vdW-DF-cx predicts that cubic K3LaBr6 (potassium lanthanum bromide) (Fm-3m) has an average volume per atom of 42 Å³ per atom.